Computed values

| crystal | system | theory | remark | dopant or impurity segregation energy, bulk Cu substitutional site as zero (negative if trapped) [eV] |
|---|---|---|---|---|
| Si at the Σ11 (332)[1-10] symmetric tilt grain boundary in fcc Cu | substituting for Cu 1.1 Å from the boundary plane, one solute atom per 1.20 nm² | r2SCAN meta-GGA | this method missed its lab check | -0.08 |